Computed values

Formula & Case & Functional & Remark & Binding energy Eb of the oxygen 1s level with respect to the vacuum level of the surface without adsorbates (calibrated to one measured line) [eV] & ΔEB(O 1s) relative to the substrate line [eV] \\
\hline
α-cristobalite SiO2(101) surface with 2.4 OSi(CH3)3 and 2.4 OH groups per nm² & surface O atom (bonded to H and Si, and to Nb of the adsorbate; 3.3 Å below the adsorbate-free surface's top heavy atom) beside intact adsorbed NbCl5, coverage 0.61 per nm² & HSE06 ΔSCF on r2SCAN+rVV10 geometries & its lab check passed, but had no case like this; one of several forms of this termination & 538.65 & 1.42 \\